Within GGA-PBEsol, ScCu2TaO6 [R3] (remark: doubtful) is found to have a calculated bandgap energy of 0.00 eV.

LaTlInYSe4 [P2/m] (constrained to the LaTlInBiSe4 lattice) was studied in HSE, where its calculated bandgap energy equals 1.56 eV.